At the PET-OMat-S+D3(BJ) (machine-learned potential) level, the neutral V<sub>Fe</sub> defect in NbFeSb (space group F-43m, no. 216) (24-atom supercell, elemental reference states) shows an E<sub>f</sub> of 2.6 eV.